DFT results

crystal & space group & functional & remark & energy of mixing from Ru3Ni2Al5 and Ru3Cu2Al5 in the P2/m structure [meV/atom] \\
\hline
Ru$_{3}$CuNiAl$_{5}$ & Pm & PBEsol & doubtful & -3.244 \\